Computed values

crystal  symmetry  case  functional  remark  result
zinc-blende InP  F-43m  Cl on P's site, in its lowest form at each charge  DD-r2SCAN  -  relaxation volume (charge +2, Fermi level at the valence band top) 15.0 Å³; relaxation volume (charge +2, Fermi level at the conduction band bottom) 43.1 Å³; slope of the formation energy with tensile biaxial strain in the (001) plane (charge +2, Fermi level at the valence band top) -60 meV/%; slope of the formation energy with tensile strain under uniaxial stress along [110] (charge +2, Fermi level at the valence band top) -30 meV/%
initially clean m-HfO2(-111) with an adsorbed HBr density of 5.3 × 10¹⁴ cm⁻²  -  1.31 nm² slab cell  HSE06//r2SCAN+rVV10  a rebuilt layer, which a real surface needn't reach  highest occupied level of the slab (relative to vacuum) -7.70 eV; lowest unoccupied level of the slab (relative to vacuum) -3.38 eV
gas-phase ion-pair dissociation e⁻ + IrOBr2 → IrBr2⁺ + O⁻ + e⁻  -  -  ωB97M-V//ωB97X-D3(BJ)  not checked against measurements; a ground state's spin is unsure  thermochemical threshold energy at 0 K 12.33 eV
SiCl3CH2CHCH2 on the mixed cobalt/silicon-terminated CoSi (100) surface  -  -  rev-vdW-DF2  an adsorbed state has a lower form, perhaps behind a barrier  shortest bond from adsorbate C to surface Co 2.04 Å; shortest bond from adsorbate Cl to surface Co 2.39 Å; longest C-C bond length within the adsorbate 1.53 Å; C-Si bond length within the adsorbate 1.88 Å; longest Si-Cl bond length within the adsorbate 2.10 Å
amorphous WO3 slab with a surface OH density of 4.1 per nm², modeling the native oxide on tungsten  -  reaction O-H* + Hf(MeCp)2Me(OMe) → O-Hf(MeCp)2(OMe)* + CH4 (Hf(MeCp)2Me(OMe) = methoxo(methyl)bis(methylcyclopentadienyl)hafnium), in-plane cell area 1.46 nm²  rev-vdW-DF2//r2SCAN+rVV10  not checked against measurements; one patch of a glass that a learned potential made  reaction energy (from the separated reactants to the adsorbed products) -3.04 eV; reaction energy (from the separated reactants to the separated products) -2.82 eV; desorption energy of the gaseous product 0.21 eV
C  Fd-3m  N on C's site next to interstitial H, charge +1, spin 1/2, about C3v symmetry, nucleus: N with 1 H at 1.07 Å and 3 C at 1.49 Å, part of the defect, 2.27 Å from the atom with the most spin  hybrid DFT (HSE06)  -  net p spin on the atom (in its PAW sphere) 0.192 electrons
non-crystalline In-Zn oxide of metal composition In:Zn = 1:3  -  O atom (bonded to 2 In and 2 Zn; 3.81 Å from the defect) at an O vacancy (charge 0; the missing O was bonded to 2 In and 2 Zn; nearest metals Zn at 1.6 Å, In at 2.0 Å, Zn at 2.2 Å, In at 2.6 Å and Zn at 2.7 Å)  LAK on r2SCAN geometries  such values missed their lab check; a learned potential made the glass; it may ionize in a larger cell  quadrupole coupling C_Q of ¹⁷O 1.90 MHz
Al atom adsorbed on Al-terminated D022-Al3Hf(112)  -  surface atoms displaced to the lowest-energy structure found in the as-cut cell  PBEsol + transition-state theory with r2SCAN vibrations  the same calculation in r2SCAN missed its lab check on pure metals' adatoms  log10 of the defect's own diffusion coefficient in cm²/s at 300 °C (along [11-1]) -8.4; log10 of the surface mass-transport diffusivity δD in cm³/s at 100 °C (along [11-1], stoichiometric crystal) -27.2; log10 of the surface mass-transport diffusivity δD in cm³/s at 300 °C (along [11-1], stoichiometric crystal) -20.8; log10 of the surface mass-transport diffusivity δD in cm³/s at 400 °C (along [11-1], stoichiometric crystal) -19.0
fluorinated α-Al2O3(0001), with 5.1 terminal F and 5.1 bridging F per nm²  -  recoil ejection of AlF from the surface, kick along the outward normal to the group AlF as a whole, which has 2 Al-O and 1 Al-F bonds to the surface and whose Al lies 1.61 Å below the highest atom, 1.37 nm² cell at 0 K  DFT (r2SCAN)  -  mean length of its Al-O bonds to the surface (before the kick) 1.75 Å; length of its Al-F bond to the surface (before the kick) 1.87 Å; Al-F bond length within the group (before the kick) 1.63 Å; total Bader charge of the group (before the kick) 1.67 e; Bader charge of the kicked Al (before the kick) 2.50 e; mean Bader charge of the F bonded to it (before the kick) -0.92 e
bare (110) face of molybdenum  -  MoCl5 adsorbed, in-plane cell area 1.12 nm²  transition-state theory on rev-vdW-DF2//r2SCAN+rVV10  this method missed its lab check on desorption; a lower, reacted state exists; its electronic state is in doubt  Arrhenius activation energy of molecular desorption (250 °C) 6.20 eV; log10 of the rate constant of molecular desorption in s⁻¹ (150 °C) -56.2; log10 of the rate constant of molecular desorption in s⁻¹ (250 °C) -42.0; log10 of the rate constant of molecular desorption in s⁻¹ (350 °C) -32.5; log10 of the rate constant of molecular desorption in s⁻¹ (450 °C) -25.6
gas-phase reaction ZnHPh → Zn + C6H6  -  -  ωB97M(2)//PBE0-D3(BJ)  not checked against measurements  reaction enthalpy at 298 K -28.9 kJ/mol
initially bare CoSi2(111), ending in a Si-Co-Si trilayer, after adsorbing 3.6 H per nm²  -  reaction 1/2 H2(g) → H(surface), 1.10 nm² cell  rev-vdW-DF2//r2SCAN+rVV10  not checked against measurements  mean reaction energy (from zero up to this coverage) -0.49 eV; mean reaction energy (from 0.9 per nm² up to this coverage) -0.49 eV
hydrogenated amorphous SiCN with 39 atomic percent hydrogen (simulated as Si36N22C28H54)  -  reaction Si-CH3 + NH3 → Si-NH2 + CH4 of one molecule with one Si-CH3 bond, for the bond with the lowest-energy transition state found  PBE0-D3(BJ) on r2SCAN+rVV10 geometries  barely checked against measurements; the glass is a bond-switching model; probably about 0.2 eV too low, to judge by coupled cluster on molecules  activation barrier (from the molecule's lowest state beside the bond) 1.88 eV
RuAl  Pm-3m  antisite disorder, long-range order parameter 0.00, where 1 is ordered and 0 random, atoms at rest, averaged over directions  r2SCAN + Kubo-Greenwood on PBEsol geometries  not checked against measurements; run without spin, though such a defect may be magnetic; a cell changed shape, which a film might not allow  residual resistivity 192 μΩ cm
an O vacancy near the interface of Si4O5N2 on Si(001)  -  4.7 Å into the amorphous Si4O5N2 from interface 1, total charge 0, reaction: among the atoms of Si-Si + H2, a step that breaks H-H and forms Si-H and Si-H  RPBE  one path at one site in one model; may include a change elsewhere in the stack; not checked against measurements  reaction energy (final less initial state) -2.20 eV
Pt in place of one Ti atom 1.3 Å below the Si-terminated C49-TiSi2(021) surface  -  axes a < c < b, Pt relaxes off the site  r2SCAN+rVV10 on rescaled rev-vdW-DF2 geometries  the same calculation in rev-vdW-DF2 missed its lab check on pure metals; the real surface would probably be partly covered by its own adatoms  substitution energy (Pt taken from solid Pt, Ti returned to solid Ti) 1.26 eV; segregation energy (from the like site 4.5 Å deep, negative if this site is favored) -1.32 eV
gaseous Mo(EtCp)(CO)2⁻  -  singlet, anion of: dicarbonyl(ethylcyclopentadienyl)molybdenum  ωB97X-D3(BJ)  -  zero-point energy 4.337 eV
H/Si(100)-(2×1) with H-Si-Si-H dimers  -  etch step (*Si)2(*SiH)SnH + HCl(g) → (*Si)2SnHCl + *SiH2 (HCl breaking the Sn-Si dimer bond; Sn in place of the reacting Si atom), A_cell = 1.18 nm²  HSE06-D3(BJ)//r2SCAN+rVV10  not checked against measurements  adsorption energy before reaction (negative if bound) -0.18 eV; reaction energy (from the separated reactants to the product) -0.62 eV
polar orthorhombic (Pca21) Hf0.75Zr0.25O2  -  stress-free, one quasi-random Hf24Zr8O64 cell, uniform polarization reversal with oxygen crossing the cation planes, through Pbcm  DFT (r2SCAN)  not checked against measurements  switching barrier 171.6 meV per formula unit; spontaneous polarization (half the charge switched along c) 68.9 μC/cm²
amorphous InGaZnO4 of low density (5.24 g/cm³)  -  O atom (bonded to 1 In, 1 Ga and 1 Zn; 3.49 Å from the defect) at an O vacancy holding one H (charge +1; as H on metal; the missing O was bonded to 1 In and 2 Zn; nearest metals Zn at 1.8 Å, In at 2.2 Å, Zn at 2.9 Å, Ga at 3.1 Å and Ga at 3.2 Å)  LAK on r2SCAN geometries  such values missed their lab check; a learned potential made the glass  quadrupole coupling C_Q of ¹⁷O 4.36 MHz
interstitial H in amorphous In-Zn oxide (In:Zn = 2:1)  -  168-atom sample no. 6  HSE06 (relaxed in HSE06) + transition-state theory with r2SCAN prefactors  a learned potential made the glass; the activation energy is too high, to judge by measurements; the highest saddle's energy is only estimated  log10 of the defect's diffusivity in cm²/s (charge +1, at 100 °C) -15.3; log10 of the defect's diffusivity in cm²/s (charge +1, at 200 °C) -12.5; log10 of the defect's diffusivity in cm²/s (charge +1, at 300 °C) -10.7; log10 of the defect's diffusivity in cm²/s (charge +1, at 400 °C) -9.4
zinc blende AlAs  -  Co_Al defect, lowest formation energy configuration for each q  DFT (r2SCAN)  not checked against measurements  relaxation volume (charge -1, Fermi level at the valence band top) -2.4 Å³; relaxation volume (charge -1, Fermi level at the conduction band bottom) 0.7 Å³; slope of the formation energy with tensile biaxial strain in the (001) plane (charge -1, Fermi level at the valence band top) 12 meV/%; slope of the formation energy with tensile strain under uniaxial stress along [110] (charge -1, Fermi level at the valence band top) 6 meV/%
the reaction 1/2 [IrCl3]2(g) + 3/2 SiH4(g) → Ir(s) + 3/2 SiCl2(g) + 3 H2(g)  -  -  ωB97M-V with measured sublimation enthalpies  this method missed its lab check  reaction enthalpy at 298 K -2.71 eV
a free-standing (112) film of 8 cation layers cut from tetragonal (P42/nmc) Hf0.5Zr0.5O2  -  indexed on a 3.6 × 3.6 × 5.2 Å cell, Hf and Zr in alternate planes, with 1 HF taken up on each face per 37 Å² cell  one-shot HSE06 on r2SCAN+rVV10 orbitals and geometries  not checked against measurements  energy of the crystal that it was cut from relative to the bulk monoclinic (P21/c) phase 125.9 meV per cation
amorphous oxide with a metal composition of In:Ga:Zn = 5:1:6  -  O atom (bonded to 2 In and 1 Ga; 3.64 Å from the defect) at interstitial H (charge +1; as a hydroxyl; nearest metals Zn at 2.2 Å, Zn at 2.5 Å, In at 2.6 Å, In at 2.7 Å and Ga at 2.9 Å)  HSE06 on r2SCAN geometries  such values missed their lab check; a learned potential made the glass  quadrupole coupling C_Q of ¹⁷O 4.97 MHz
wurtzite GaN  -  Ga_N defect, charge +2, spin 1, about C3v symmetry, nucleus: Ga with 3 N at 1.90 to 1.92 Å and 1 Ga at 2.37 Å, 2.37 Å from the atom with the most spin, mean of 3 alike  DD-PBE0 on HSE06 geometries  -  quadrupole coupling eQVzz/h of ⁶⁹Ga 41.7 MHz; net spin on the atom (in its Voronoi cell) 0.171 electrons
Zn-Ge co-doped wurtzite AlN with 12.5% Zn and 12.5% Ge on the cation sites  -  fully relaxed, single Al36Zn6Ge6N48 SQS  hybrid DFT (HSE06)  -  longitudinal sound speed along c at open circuit 9.87 km/s
gas-phase ion-pair dissociation e⁻ + CHFBr2 → CHBr2⁺ + F⁻ + e⁻  -  -  r2SCAN-D4//ωB97X-D3(BJ)  not checked against measurements  thermochemical threshold energy at 0 K 9.31 eV
bare (0001) face of ruthenium  -  reaction HfCpCl3 → C5H4Cl3Hf* + H* (by C-H scission; HfCpCl3 = trichloro(cyclopentadienyl)hafnium) at a full inhibitor layer of bis(dimethylamino)dimethylsilane (bound by SiMe2(NMe2)2 → SiC6H17N2* + ½ H2; 1.9 per nm²), 1.57 nm² supercell, gas pressure 10 Pa  transition-state theory on r2SCAN+rVV10  not checked against measurements; the inhibitors move aside, over an unknown barrier; with estimated vibrations  Arrhenius activation energy of the reaction from the adsorbed state (250 °C) 0.92 eV; log10 of the prefactor of the reaction from the adsorbed state in s⁻¹ (250 °C) 12.0; log10 of the rate constant of the reaction from the adsorbed state in s⁻¹ (250 °C) 3.2; log10 of the reverse rate constant in s⁻¹ (250 °C) -0.5; log10 of the reaction probability per collision (250 °C) -9.9
orthorhombic RhSi  Pnma  Ge_Si defect  RPBE + defect scattering theory  not checked against measurements; only the initial slope, as a whole at.% may add far less  residual resistivity in the dilute limit (averaged over directions) 9.35 μΩ cm per at.%
t-phase Hf0.5Zr0.5O2 (P42/nmc) with 6.25% Ga (cation-site basis) and 1.56% compensating O vacancies (O-site basis)  -  fully relaxed, single Hf15Zr15Ga2O63 SQS  r2SCAN+rVV10  -  density 8.148 g/cm³; effective polar phonon frequency 185 cm-1
P substituting for Sc at the coincidence interface of Al3Sc(111) with Ti-terminated TiN(111)  -  solute coverage 1 atom per 0.87 nm², 1:4 coincidence cell, 0° rotation, TiN strained -3.4% and -3.4%  RPBE  not checked against measurements; an idealized interface, with no sites tried inside the TiN  segregation energy from a substitutional site in bulk Al3Sc (negative if bound) (most stable site) -1.79 eV